Computed values

Formula, Case, Method, Remark, "avg. Bader partial charge prior to modification, surface Al binding 1 added S [e]", "q_Al from Bader analysis, averaged over surface Al with 1 bonded added S, after modification [e]", Average backbond length to O before the modification for surface Al bound to 1 of the added S (intact backbonds only) [Å], "Mean bond distance from surface Al carrying 1 added S to its back-bonded O neighbors, intact bonds, after modification [Å]"
clean amorphous Al2O3 surface after O-to-S exchange at 7.2 sites per nm², 1.11 nm² slab cell, r²SCAN+rVV10, "a rebuilt layer, which a real surface needn't reach; one patch of a glass that a learned potential made", 2.57, 2.54, 1.785, 1.783